Formula  Symmetry  Case  Method  Remark  Result
monoclinic HfO2(-111) fluorinated to 18.3 F atoms/nm²  -  C atom (bonded to 3 H and N; one of 6 alike) of intact adsorbed SiH(NMe2)3, at a coverage of 0.76/nm²  HSE06 ΔSCF on r2SCAN+rVV10 geometries  its lab check passed, but had no case like this; the surface is metastable, as it has a lower form; a bond of the surface opens  C 1s core ionization energy (relative to the vacuum level of the surface with no adsorbate, calibrated using one experimental peak) 293.17 eV
reaction cyclo[CH(Si)CHCHCHCH]* → (Cp)* + Si* on Si-terminated HfSi(210) (axes b < c < a)  -  -  r2SCAN+rVV10//rev-vdW-DF2  the same calculation in rev-vdW-DF2 missed its lab check; the barrier may be too low, as DFT didn't follow the whole path  activation energy (E_a) relative to the adsorbed reactant state 0.27 eV
Ga on W's site in amorphous W4N  -  mean over sites  r²SCAN  a learned potential made the glass  Bader charge on the Ga atom -0.11 e; volume assigned to gallium by Bader partitioning of the charge density 13.9 Å³; local magnetic moment of Ga 0 μ_B; shortest Ga–X distance (X = any atom) 2.51 angstrom
reaction HI* → H* + I* on Mo(110) precovered with 2.3 acac per nm²  -  1.75 nm² cell, acac: acetylacetonate  r2SCAN+rVV10//rev-vdW-DF2  the same calculation in rev-vdW-DF2 missed its lab check on clean surfaces' barriers; the layer has a lower arrangement that the search missed; the saddle is mainly another motion than the bond's breaking  activation energy (E_a) relative to the adsorbed reactant state 0.35 eV
amorphous Si2N2O with 1.7 NH2, 3.4 OH and 3.4 NH per nm²  -  band of the Si-O stretch of OH bonded to Si (the higher in wavenumber of 2 such; 3 modes per cell), 1.2 nm² cell  PBEsol  one small patch, and a learned potential made the glass  ⟨d⟩ of the stretching bonds 1.633 angstrom
hafnium zirconate (HfZrO4)  Pc, no. 7  complex of a Ta-for-Hf substitution and a C-for-O substitution, polar orthorhombic phase, Hf and Zr in alternate (001) planes, charge -1, on the O site with 2 Hf at 2.12 to 2.24 Å and 2 Zr at 2.15 to 2.26 Å, atom: Ta with 1 C at 1.94 Å and 6 O at 2.00 to 2.29 Å, part of the defect  r2SCAN ΔSCF  such values missed their lab check, which had only other elements; the frozen core may make Ta's shifts 10 to 20% too large  Ta 4f core-level binding energy shift relative to substitutional Ta on the Hf site in charge state +1 -1.88 eV; initial-state contribution to the Ta 4f core-level shift relative to substitutional Ta on the Hf site in charge state +1 -1.56 eV; final-state contribution to the Ta 4f core-level shift relative to Ta on the Hf site in charge state +1 -0.32 eV
sapphire (aluminum(III) oxide)  -  complex of an O vacancy and an Y-for-Al substitution, spin state with total moment 0 μB for defect charge +2 and 1 μB for defect charge +1, metastable form of the defect at charge +2  HISS  such values missed their lab check  0 K emission peak width (FWHM) for capture of a CBM electron by the +2 charge state 0.75 eV; PL FWHM (0 K, hole capture, initial charge +1) 0.76 eV
SiO2(101) (α-cristobalite, single SiOH: 4.9 nm⁻²)  -  Ni atom (in HNiS; bonded to S, and to 2 O of the surface) of the adsorbed product of the step O-Ni(C5H5)* + H2S → O-Ni(SH)* + CpH (earlier: NiCp2 binds at O-H and loses Cp as CpH), at a coverage of 0.61/nm²  r2SCAN ΔSCF on r2SCAN+rVV10 geometries  not checked against measurements; the product may have lower forms; less sure, as electrons probably drifted into a level that the hole pulls down; about the mean of a spin-split line; functionals disagree widely; less sure for a transition metal in a compound  Ni 2p3/2 core-level shift with respect to Ni bound to 4 C atoms in gaseous Ni(CO)4 -0.65 eV; final-state term of ΔBE(Ni 2p3/2) vs. gas-phase Ni(CO)4 (reference Ni bonded to 4 C) -0.96 eV
bare Ru(0001)  -  band of the Mo-Cl stretch of Cl bonded to Mo (mixed with the Ru-O stretch of O bonded to Mo and Ru; one mode per cell) at the reacting site before the step MoO2Cl* → MoO2* + Cl* (earlier: MoO2Cl2 dissociates at its bond to Cl), 1.0 nm² cell  rev-vdW-DF2  such values missed their lab check in r2SCAN+rVV10  harmonic vibrational wavenumber ν̃ 393 1/cm
single Cr adatom on free-standing pristine monolayer 1H-MoS2 under 4% biaxial tensile strain  -  -  RPBE on r2SCAN+rVV10 geometries  not checked against measurements; assumes that the spin changes freely  trans-sheet penetration energy barrier measured from the as-landed position 1.57 eV
reaction Ni(CH2CHCH2)(Cp)* + H* → Ni(Cp)* + CH3CHCH2* on Ni-terminated δ-Ni2Si(100) (axes b < a < c) precovered with 7.6 H per nm²  -  1.05 nm² surface supercell  rev-vdW-DF2  this method missed its lab check on clean surfaces' barriers; the layer rearranges into a higher form than its reference, and a lower one may exist; an adsorbate's ring lies on the surface, and has nearly left its metal; the barrier may be too low, as DFT didn't follow the whole path; DFT didn't follow the whole path  activation energy relative to the separately adsorbed reactants 0.75 eV
the reaction N2H4* → 2 NH2* on Ir(211) precovered with 1.6 (EtCp) per nm²  -  1.82 nm² cell  RPBE//rev-vdW-DF2  not checked against measurements  ΔE of reaction with adsorbates at infinite separation -2.50 eV
nickel disilicide (NiSi2)  Fm-3m, no. 225  Ru-for-Ni substitution  RPBE on r2SCAN geometries  not checked against measurements  solution energy of Ru relative to bulk Ru and bulk Ni -0.46 eV
aqueous species Cr(NH2OH)2(H2O)4³⁺  -  octahedral, quartet, ligand bound by 2 O on N, protonated at amine N ×2; ligand, in any protonation state: hydroxylamine  B3LYP-D4/C-PCM with 12 explicit outer waters  -  mean bond length from Cr to the ligand's O on N 1.956 Å; ⟨r(Cr–OH2)⟩ 2.017 angstrom; count of donated hydrogen bonds to outer-sphere water 10; total number of HBs accepted from the outer solvating waters 2
oxidation of the Si–H bond in the silicon cluster model Si(SiH3)2(OH)–H by ClO⁻ in aqueous solution  -  3 extra explicit H2O, [etchant] = 1 M, multistep oxidation pathway  ωB97M-V/SMD//B3LYP-D4  this method missed its lab check; only the oxidant's O transfer was searched, and its Cl transfer may be much faster  Gibbs energy of activation at 25 °C taken as the largest increase from the reactants or any preceding minimum 70.9 kJ mol⁻¹; common logarithm of the transition-state theory (TST) rate per bond per second in 1 molar etchant at 25 °C 0.4; decimal logarithm of the second-order Eyring rate coefficient per bond in dm³ mol⁻¹ s⁻¹ at 25 °C and infinite dilution 0.4
the aqueous cleavage of the Si-Si bond of SiH(OH)-Si on an edge of a ten-atom cage cut from silicon and capped with H, as on a (100) face (a cluster model of silicon) by water (helped by NH3)  -  3 further explicit waters, etchant at 1 mol/L, direct path with no adduct  ωB97M-V/SMD//B3LYP-D4  this method missed its lab check; the change with temperature is unreliable  Gibbs energy of activation at 80 °C taken as the largest increase from the reactants or any preceding minimum 58.4 kJ mol⁻¹; common logarithm of the transition-state theory (TST) rate per bond per second in 1 molar etchant at 80 °C 4.2
(2×1)-reconstructed bare diamond(100) surface with unbuckled dimers  -  C atom (in C4H12NSi; bonded to 3 H and Si; one of 2 alike) of reacted SiMe3(NMe2) (split into C4H12NSi (on C) and CH3 (on C)), at a coverage of 0.99/nm²  r2SCAN on r2SCAN+rVV10 geometries  other products may be lower  ground-state q_Bader(C) -0.72 e; QTAIM charge of C in the presence of the core hole, including the hole's charge -1.41 e; increase in the adsorbate's Bader electron population with the core hole (an overestimate of the charge transfer) 0.25; initial-state C 1s CLS range over like atoms (max − min) 0.06 eV
asymmetric-dimer Si0.5Ge0.5(100)-p(2×2) dosed from the pristine state to 1.6 adsorbed O per nm²  -  reaction O(g) → O(surface), surface unit cell of 1.23 nm²  r2SCAN+rVV10  this method missed its lab check on metals; a rebuilt layer, which a real surface needn't reach; one random arrangement of the alloy  cumulative average reaction energy up to this coverage, starting from zero -6.72 eV
adsorbate-free Pd(111) surface  -  ordered monolayer of the thiol C12H26S (R-SH → RS* + ½ H2, R = dodecyl), 4.36 × 10¹⁴ molecules/cm², 2 per cell  rev-vdW-DF2  r2SCAN+rVV10's magnetism here may be an artefact  N_gauche in the tails 0 per cell; average number of bonds to the surface 2.5 per molecule; mean S_ads–Pd_surf bond length 2.39 angstrom
O site occupied by C in a stack of amorphous Al2O3 between two TiN(001) contacts with an extra 5.2 O per nm²  -  in amorphous Al2O3, 8.7 Å from the outermost electrode layer at interface 1, site with 3 Al nearest neighbours, areal density 8.6×10¹³ cm⁻²  HSE06  one site in one model; includes another atom's leaving its site  defect charge state q at the Fermi level of the electrode 2 e; Bader electron transfer from the defect to the electrode 0.73; length of the shortest bond formed by the C atom, with O 1.290 angstrom; Bader charge on C -0.25 e
zinc-blende gallium monoarsenide  F-43m, no. 216  complex of an As vacancy and a C-for-As substitution, charge -1, spin 1/2, about C1 symmetry, nucleus: Ga with 3 As at 2.50 to 2.61 Å and 1 Ga at 2.84 Å, 3.56 Å from the atom with the most spin  DD-PBE0 on HSE06 geometries  this charge is never the stable one; the isotropic part lacks core polarization  gallium-69 contact hyperfine constant 263 MHz; axial hyperfine coupling constant b of ⁶⁹Ga (with A∥ = a + 2b) 7.73 MHz
pristine TiN(100)  -  Si atom (in SiH3; bonded to 3 H, and to N of the surface) of the adsorbed product of the step Si2H6 → SiH3* + SiH3*, at a coverage of 0.86/nm²  r2SCAN ΔSCF on r2SCAN+rVV10 geometries  not checked against measurements; the product may have lower forms  vacuum-referenced Si 2p3/2 binding-energy shift (work function of the adsorbate-free surface added) vs. gas-phase Si2H6 (Si bonded to 3 H and Si) -2.05 eV; Si 2p3/2 XPS shift, initial-state part (ref. Si bonded to 3 H and 1 Si in Si2H6 gas, Φ of adsorbate-free surface added) 0.45 eV; final-state part of ΔBE(Si 2p3/2) vs. Si bonded to 3 H and Si in Si2H6(g) (work function Φ of the adsorbate-free surface added) -2.50 eV
Al5W  P6322, no. 182  complex of an Al vacancy and N in an interstitial position, V_Al at Wyckoff 2d  r²SCAN  probably only metastable against splitting into two defects  ΔV_rel, 216-site supercell 2.0 Å³; shortest defect–Al distance 1.90 angstrom; offset of the N atom from the centre of the vacant lattice site 2.13 angstrom
(0001) surface of β-Si3N4 bearing 6.0 NH2 and 6.0 NH per square nanometer  -  band of the symmetric N-H stretch of hydrogen-bonded NH2 bonded to Ru and Si (one mode per cell) at the reacting site after the step Ru(dmbd)(CO)3 → Ru(dmbd)(CO)2* + CO (dmbd = 2,3-dimethylbutadiene), 1.5 nm² supercell  rev-vdW-DF2  not checked against measurements; the product may have lower forms  IR intensity per cell from the dynamic dipole normal to the surface 15 km/mol